According to HSE06 on r²SCAN+rVV10 geometries, an unsupported 8-cation-layer HfO₂ (001) slab cleaved from the tetragonal P42/nmc phase (indexed on a 3.6 × 3.6 × 5.2 Å cell, bare) (remark: this method missed its lab check; the k-mesh can miss a band edge) has a bulk-referenced ionization potential (average of the two surfaces) of 9.09 eV.
At the one-shot HSE06 on r²SCAN+rVV10 orbitals and geometries level, an m-Hf₀.₅Zr₀.₅O₂ (001) slab in vacuum (P21/c, 6 cation layers) (Hf and Zr in alternate planes, with 3 H2O taken up on each face per 27 Å² cell) (remark: not checked against measurements; some molecules are loosely bound and turn easily; sensitive to the arrangement of H; the k-mesh can miss a band edge) shows an E_vac − E_VBM at the surface with the higher E_vac of 6.71 eV, an ionization energy (IE) on the side with the lower vacuum energy of 6.47 eV, an EA (higher-vacuum-level surface) of 1.13 eV, an electron affinity (E_vac − E_C), lower-E_vac surface of 0.89 eV and a theoretical electronic band gap (counting any surface states) of 5.58 eV.
At the r²SCAN+rVV10 level, an unsupported 6-cation-layer ZrO₂ (001) slab cleaved from the tetragonal P42/nmc phase (indexed on a 3.6 × 3.6 × 5.2 Å cell, with 1 × (O replaced by NH) on each face per 26 Å² cell) (remark: the same calculation in HSE06 missed its lab check; sensitive to the arrangement of H; the k-mesh can miss a band edge) shows a bulk-referenced ionization potential (average of the two surfaces) of 7.13 eV.